Simulation summary

Within PBE, WRu3O8 (Cmmm) is found to have an E_form of -1.32 eV per atom.
Within RPBE, VLiSSe (Cm, No. 8) (remark: doubtful: it includes the strain energy of another functional's geometry) is found to have an E_form of -0.92 eV per atom.
zinc germanium nitride (ZnGeN2) (Ima2, No. 46) was studied in revPBE+D3(BJ) (remark: doubtful: it includes the strain energy of another functional's geometry), where its E_form equals 0.27 eV per atom.
Within rVV10, PbTaCSn (R3m, No. 160) is found to have an E_form of 0.29 eV per atom.
inverse perovskite lithium barium fluoride was studied in SevenNet-0 (machine-learned potential), where its E_form equals -3.47 eV per atom.
Within PBEsol, Cd3SeTe2 (C2/m, No. 12) is found to have an E_form of -0.31 eV per atom.
Bi2VBa (I4/mmm, No. 139) was studied in LDA (remark: doubtful: it includes the strain energy of another functional's geometry), where its E_form equals -0.23 eV per atom.
Within rSCAN, MgNiCr4O8 (F-43m) (remark: doubtful: it includes the strain energy of another functional's geometry) is found to have an E_form of -2.29 eV per atom.